[r2SCAN-L] CuAlTeS (space group P-4) (remark: doubtful: it includes the strain energy of another functional's geometry): formation energy per atom = -0.62 eV per atom
[vdW-DF-cx] RhAsTe (001) (space group P213, No. 198), 12.3 Å film (remark: doubtful: it includes the strain energy of another functional's geometry): surface energy = 1.24 J m⁻²
[N12] Fe4CoGa2 intermetallic (space group R-3m, No. 166): mean density of states in a window of roughly ±0.4 eV centred on EF = 0.835 states/eV per atom, spin polarization P close to the Fermi level = -21.42 %, maximum local spin moment = 2.253 Bohr magnetons
[r2SCAN+D3(BJ)-ATM] ThNCl (space group P4/nmm, No. 129): volume per atom = 19.4 Å3/atom
[DFT-r2SCAN] Mg6Rh2Pt intermetallic (space group P-3m1, No. 164), copper incorporated on the rhodium sublattice, 1 in 8: ΔE_sub = 1.35 eV
[DFT-HSE06] scandium indium oxide Sc3InO6 (space group R-3, No. 148): theoretical widest DOS gap near the Fermi level EF = 6.057 eV, theoretical energy gap between occupied and unoccupied states = 6.057 eV
[DFT-r2SCAN] TiIr2Co3Al2 intermetallic (space group P-4m2, No. 115): mean density of states in a window of roughly ±0.4 eV centred on EF = 0.430 states/eV per atom, spin polarization P close to the Fermi level = -11.95 %, maximum local spin moment = 2.043 Bohr magnetons
[DFT-HSE06] indium telluride In2Te (space group P-3m1, No. 164), (0001) surface plane, 5.5 Å film (remark: doubtful: it includes the strain energy of another functional's geometry): surface energy = 0.20 J m⁻²
[DFT-r2SCAN] Mg4Rh2Ag3 (space group P-3m1), (10-10) surface, 7.7 Å film: mean NN distance = 2.640 angstrom, distance between the top and bottom atomic planes of the slab = 6.679 angstrom, shortest interatomic contact = 2.542 angstrom
[OFR2] Ge2ZrTiO6 (space group R3m, No. 160), gallium incorporated on the germanium sublattice (site 2 of 2), 1 in 6: ΔE_sub = 0.58 eV
[DFT-PBEsol] α-cristobalite GeO2 (space group P41212), neutral Ge vacancy, 24-atom cell: net μ_spin per cell = 4 Bohr magnetons, maximum local spin moment = 0.810 Bohr magnetons
[DFT-r2SCAN] Nb2V3Rh intermetallic (space group P63/mmc, No. 194), tantalum incorporated on the niobium sublattice, 1 in 12: a-axis lattice constant = 5.008 angstrom, lattice constant c = 8.349 angstrom, average bond length at the dopant site (16 nearest neighbors) = 2.983 angstrom, relative change in volume per atom = -0.094 %